With r²SCAN on r²SCAN+rVV10 geometries, we obtain for one H2 molecule in OSG network (SiCOH) of composition Si22C22O33H66 with as many CH3 groups as silicon atoms (at one cell's lowest site, centred 2.7 Å from the nearest atom of the undisturbed glass, closest contact H to H 2.46 Å) (remark: not checked against measurements; the glass is a bond-switching model) a solution energy (relative to the free gas, negative if bound) of -0.04 eV.
With PBEsol on rescaled r²SCAN geometries, we obtain for the O-O pair (interstitial O) in Al (space group Fm-3m) (108-site supercell) (remark: not checked against measurements; takes r2SCAN's k-mesh correction, which is too large for this functional) a binding energy (most stable structure identified, positive for attraction and negative for repulsion) of 0.282 eV.
Calculations on an In atom (bonded to 5 O at 2.05 to 2.17 Å) in amorphous In-Zn oxide (In:Zn = 1:2) (defect-free, quenched sample 1) with LAK on r²SCAN geometries (remark: such values missed their lab check, which had only other elements; a learned potential made the glass) yield a ¹¹⁵In C_Q of 106 MHz.
Calculations on the reaction Si-H* + Si2H6 → Si-SiH3* + SiH4 (ligand exchange on a hydrogen-ended surface) on 2×1-reconstructed Si(100) surface with each dimer atom capped by a single hydrogen atom (1.18 nm² cell) with RPBE//r²SCAN+rVV10 (remark: not checked against measurements) yield a reactant E_ad (negative for exothermic adsorption) of 0.40 eV, an E_rxn (non-interacting reactants to non-interacting products) of -0.11 eV, an E(adsorbed products before desorption) − E(separated reactants) of 0.08 eV and a desorption energy of the gaseous byproduct of -0.19 eV.
Calculations on a Ga atom (bonded to 4 P at 2.38 to 2.39 Å; 2.1 Å into the In0.5Ga0.5P from the interface) in a stack of In0.5Ga0.5P grown pseudomorphically on GaAs(001) with r²SCAN ΔSCF on HSE06 geometries (remark: atoms' shifts narrowly missed their lab check; one small model of the interface; the alloy is an ordered stand-in; includes this model's interface dipole) yield a gallium 2p binding energy minus its average over the interior of the GaAs of 0.12 eV.
Calculations on a (332)-oriented surface of Al-Sc compound Al3Sc (L12 structure, unreconstructed, vicinal to (111), second lowest-energy edge termination in PBEsol at midway chemical potentials, whose least coordinated atom is Sc with 7 neighbours, with 0.33 more Sc atoms per period than the crystal and its terraces would have) with PBEsol (remark: not checked against measurements) yield a work function φ of 4.1 eV.
Calculations on the formation of the GeH2(GeH3)⁺/H⁻ ion pair in electron collisions with free Ge2H6 molecules with r²SCAN-D4//ωB97X-D3(BJ) (remark: not checked against measurements) yield a thermochemical onset at 0 K of 10.29 eV.
With LAK on r²SCAN geometries, we obtain for an O atom (neighbours Zn at 2.00 Å (which has 4 O), Zn at 2.05 Å (4 O), In at 2.14 Å (5 O), In at 2.29 Å (4 O); 2.5 Å from the defect) at an O vacancy (charge +1; the missing O was bonded to 3 In and 1 Ga; nearest metals In at 2.0 Å, In at 2.2 Å, In at 2.3 Å, Ga at 2.9 Å and Zn at 3.2 Å) in amorphous In-Ga-Zn oxide (In:Ga:Zn = 3:1:2) (remark: a learned potential made the glass; this form is never the stable one in HSE06) a N_s↑ − N_s↓ in the atom's PAW sphere of 0.009 electrons and a l = 1 projected spin population in the atom's PAW augmentation sphere of 0.093 electrons.
Calculations on e + CClBr3 → Br + CClBr2+ + 2e (dissociative ionization, gas phase) with PBE0-D3(BJ)//ωB97X-D3(BJ) yield a thermochemical onset at 0 K of 10.05 eV.
With LAK ΔSCF on r²SCAN geometries, we obtain for an O atom (neighbours Ga at 1.82 Å (which has 4 O), Ga at 1.92 Å (4 O), Zn at 1.99 Å (4 O)) in a-In–Ga–Zn–O with cation ratio In:Ga:Zn = 1:3:2 (defect-free, quenched sample 5) (remark: not checked against measurements; a learned potential made the glass) an O 1s XPS binding energy shift vs. the mean over O atoms in the defect-free film of -0.38 eV.
Calculations on an O vacancy in amorphous In-Ga-Zn oxide (In:Ga:Zn = 2:1:1) (171-atom sample no. 7) with r²SCAN (remark: a learned potential made the glass; not checked against measurements; corrected for the glass's own relaxation) yield a percolation barrier for migration, referenced to the deepest site, charge +2 of 1.29 eV.
With HSE06 on r²SCAN geometries, we obtain for an O atom (bonded to 3 In and 1 Zn; to 3 In and 2 Zn without the defect; 2.62 Å from the defect) at an O vacancy (charge +2; the missing O was bonded to 3 In and 1 Zn; nearest metals In at 2.0 Å, In at 2.2 Å, In at 2.6 Å, Zn at 2.8 Å and Zn at 2.9 Å) in a-In-Zn-O (cation ratio In:Zn = 1:3) (remark: such values missed their lab check; a learned potential made the glass; includes a lasting rearrangement of the glass) an oxygen-17 quadrupolar coupling C_Q of 5.78 MHz.
With DD-PBE0 on HSE06 geometries, we obtain for the Mg_Zn-V_Zn complex in ZnO (zinc oxide) (charge 0, spin 1, about C1 symmetry, nucleus: Zn with 4 O at 1.94 to 2.00 Å, 3.97 Å from the atom with the most spin) (remark: the isotropic part lacks core polarization) an a_iso(⁶⁷Zn) of -9.87 MHz and a ⁶⁷Zn anisotropic hyperfine constant b (A∥ = a + 2b) of -0.99 MHz.
Calculations on atomic N adsorbed on Ge(100)-(2×1), with one Cl on each dimer atom (coverage 0.78 per nm²) with r²SCAN+rVV10 (remark: distant slab atoms move, so it may depend on the cell's size; a bond of the surface opens) yield a total Bader charge summed over the adsorbate atoms, net of nuclear charge of -1.50 e, an adsorption-induced vacuum level shift of -0.05 eV and an adsorbate magnetic moment, Hirshfeld spin analysis, magnitude of 0.08 μB.
With PBEsol ΔSCF on r²SCAN geometries, we obtain for the Si_Ga-H_i complex in beta-Ga2O3 (charge 0, on the Ga site with 4 O at 1.84 to 1.87 Å, atom: Ga with 1 H at 1.74 Å and 4 O at 1.86 to 1.93 Å, 1.7 Å from the defect) (remark: such values missed their lab check, which had only other elements) a Ga 2p XPS chemical shift vs. the equivalent site in the defect-free crystal of -0.24 eV and a Ga 2p binding energy minus its site-averaged value in the defect-free lattice of -0.17 eV.
With RPBE//r²SCAN+rVV10, we obtain for the etch reaction Ru(s) + 2 Hhfac(g) → Ru(hfac)2(g) + H2(g) of elemental Ru in bulk form (space group P63/mmc) (remark: only r2SCAN+rVV10 has a lab check's verdict) an overall reaction energy per atom removed of 2.15 eV.
With r²SCAN + Boltzmann transport with a constant mean free path, we obtain for YNiGe3 (yttrium nickel germanide) (space group Cmmm) (r2SCAN structure, axes a < c < b) (remark: this method missed its lab check; a component's sign depends on the scattering that is assumed; the bands' parts of the mean Hall coefficient nearly cancel, so unequal scattering could change even its sign; so anisotropic that a polycrystal's value can lie far from the mean) a low-field ordinary Hall constant at 295 K for a field applied along the a direction (positive if hole-like) of -0.062 ×10⁻¹⁰ m³/C, an ordinary low-field Hall coefficient R_H for B ∥ b at 295 K (negative for electrons) of 4.84 ×10⁻¹⁰ m³/C, a 295 K low-field ordinary Hall coefficient (B along c, electrons negative, holes positive) of -3.26 ×10⁻¹⁰ m³/C and a directionally averaged low-field Hall coefficient R_0 at T = 295 K of 0.506 ×10⁻¹⁰ m³/C.
With r²SCAN on r²SCAN+rVV10 geometries, we obtain for an N atom (in C8H19MoN2O; bonded to C and Mo; accepting an H bond from O) of the adsorbed product of the step O-Mo(NtBu)2(NMe2)* + H2O → O-Mo(NtBu)2(OH)* + HNMe2 (earlier: Mo(NtBu)2(NMe2)2 binds at O-H and loses NMe2 as HNMe2) on (101)-oriented α-cristobalite SiO2 with a single-silanol surface concentration of 4.9 × 10¹⁴ cm⁻² (coverage 0.61 per nm²) (remark: the product may have lower forms) a ground-state Bader charge of N of -1.12 e, a Bader charge of N with the core hole (hole charge included) of -1.05 e and an adsorbate's uptake of Bader electrons in response to core ionisation (overstates the charge transfer) of 0.19.
With r²SCAN, we obtain for interstitial C at the core of the basal 90° Shockley partial dislocation with Si core atoms in SiC (space group P63mc) (4H polytype, Burgers vector 1/3⟨1-100⟩, line along ⟨11-20⟩, glide plane (0001), core structure: glide set, with the double-period reconstruction, one defect per 12.3 Å of line) (remark: not checked against measurements) a (+1/0) transition level above the bulk valence band maximum for the defect at the dislocation core of 1.18 eV, a (0/-1) transition level above the bulk valence band maximum for the defect at the dislocation core of 1.86 eV, a (-1/-2) transition level above the bulk valence band maximum for the defect at the dislocation core of 2.23 eV, a +2/+1 charge-state transition energy in the bulk crystal, away from the dislocation, referenced to the bulk valence band edge of 0.63 eV, a +1/0 charge-state transition energy in the bulk crystal, away from the dislocation, referenced to the bulk valence band edge of 1.13 eV and a 0/-1 charge-state transition energy in the bulk crystal, away from the dislocation, referenced to the bulk valence band edge of 2.22 eV.
With LAK on r²SCAN geometries, we obtain for an O atom (bonded to 1 In and 2 Ga; 2.90 Å from the defect) at an O vacancy (charge 0; the missing O was bonded to 1 In, 2 Ga and 1 Zn; nearest metals Ga at 1.6 Å, In at 2.1 Å, Ga at 2.2 Å, Zn at 2.5 Å and Ga at 2.9 Å) in reduced-density amorphous InGaZnO4 (ρ = 4.75 g cm⁻³) (remark: such values missed their lab check; a learned potential made the glass) an oxygen-17 quadrupolar coupling C_Q of 5.31 MHz.
With rev-vdW-DF2, we obtain for the reaction OSiO* → SiO* + O* on Rh(111) (remark: this method missed its lab check) an activation energy from the adsorbed reactant of 0.63 eV.
Calculations on cerium-doped Hf0.25Zr0.75O2 in the polar Pca2_1 phase, Ce on 6.25% of cation sites (stress-free, one quasi-random Zr23Hf7Ce2O64 cell, single domain, axis 1 the long one and 3 along the polarization as counted from fluorite) with HSE06 (remark: not checked against measurements) yield an elastic stiffness C44 of 89 GPa, an elastic stiffness C55 of 79 GPa and an elastic stiffness C66 of 118 GPa.
With r²SCAN+rVV10, we obtain for AlMe2Cl adsorbed on Si0.5Ge0.5(100)-(2×1), with one H on each dimer atom (coverage 0.82 per nm², intact) (remark: not checked against measurements; one random arrangement of the alloy; counts from the monomer, though the vapour can be largely dimers) an adsorption energy, negative when adsorption is favourable of -0.65 eV.
With optB88-vdW//r²SCAN+rVV10, we obtain for pentakis(dimethylamido)tantalum adsorbed on a full inhibitor layer of aniline (bound by aniline → C6H6N* + ½ H2; 2.0 per nm²) on bare W(110) (1.48 nm² cell) (remark: not checked against measurements) an adsorption energy for molecular (undissociated) adsorption, negative if favourable of -1.27 eV.
With harmonic transition-state theory on r²SCAN+rVV10//rev-vdW-DF2, we obtain for the reaction Si2H6* + F* → SiH3SiH2* + HF* on Si-terminated TaSi2(10-12) (remark: the same calculation in rev-vdW-DF2 missed its lab check on barriers; a lower path, on which other bonds change too, may exist; a much lower path may exist) a log10 k_b (s⁻¹ per site, unit coverages) at 300 °C of 0.0.
Calculations on the reaction [C2H3O2]* + Hf(NO3)4 → NO3* + [C2H3O2]Hf(NO3)3 at a full inhibitor layer of acetic acid (bound by AcOH + NH2* → C2H3O2* + NH3; 4.3 per nm²), less one molecule per cell, on a-Si3N4 with 4.3 NH2/nm² and 4.3 NH/nm² (1.16 nm² cell) with r²SCAN+rVV10 (remark: not checked against measurements; its edge-sharing tetrahedra may be unusually reactive; one patch of a glass that a learned potential made; the slab has a lower form) yield a reaction energy to the adsorbed products, relative to the separated reactants of -0.80 eV and a reaction energy to the fully separated products, referenced to the separated reactants of -0.03 eV.
With LAK on r²SCAN geometries, we obtain for an O atom (bonded to 4 In; 2.97 Å from the defect) at an O vacancy (charge 0; the missing O was bonded to 3 In and 1 Zn; nearest metals Zn at 1.9 Å, In at 2.0 Å, In at 2.1 Å, In at 2.3 Å and In at 3.7 Å) in a-In–Ga–Zn–O with cation ratio In:Ga:Zn = 4:1:1 (remark: such values missed their lab check; a learned potential made the glass; it may ionize in a larger cell) an oxygen-17 quadrupolar coupling C_Q of 1.81 MHz.
Calculations on Mg and Sn co-doped wurtzite AlN (4.17% and 4.17% of cation sites, respectively) (stress-free, one quasi-random Al44Mg2Sn2N48 cell, uniform polarization reversal through the layered hexagonal structure) with r²SCAN+rVV10 yield a saddle-point volume per cation site of 20.07 Å³, a c/a ratio at the saddle point of 1.296 and a computed E_gap (at the transition state) of 3.2 eV.
With r²SCAN+rVV10, we obtain for t-phase ZrO2 (P42/nmc) with 6.25% Gd (cation-site basis) and 1.56% compensating O vacancies (O-site basis) (clamped to the polar phase's (001) plane at -2% biaxial strain, in its own lowest orientation, one quasi-random Zr30Gd2O63 cell) a density of 6.349 g/cm3 and an effective frequency of the polar lattice vibrations of 252 cm^-1.
With HSE06 at r²SCAN's lattice, we obtain for the O_F-V_F complex in CaF2 (calcium fluoride) (space group Fm-3m) (charge 0, C2v symmetry, local vibrational mode: the highest of 3) a harmonic frequency of 511 cm^-1.
Calculations on the gas-phase dissociation HfCl3(Me-amd)⁻ → HfCl3 + Me-amd⁻ (Me-amd: N,N'-dimethylacetamidinato) with ωB97M-V//ωB97X-D3(BJ) (remark: not checked against measurements) yield a dissociation energy (T = 0 K) of 4.01 eV.
With ωB97M-V//ωB97X-D3(BJ), we obtain for the gas-phase dissociation Si(NH2)(NMe2)⁺ → Si(NH2) + NMe2⁺ (remark: not checked against measurements; a ground state's spin is unsure; the ion is taken intact, though it has a lower isomer) a dissociation energy (T = 0 K) of 4.63 eV.